First-principles data

Within HSE06, La2TaS6 in P21/c is found to have a calculated band gap of 0.00 eV.